compound  space group  method  hole effective mass mh* at 20° from [001] [m0]  hole effective mass along the b axis [m0]  hole effective mass at 20° from the normal to the bc plane [m0]
AcCoAsO6  C2, No. 5  r2SCAN+U  3.1  4.4  10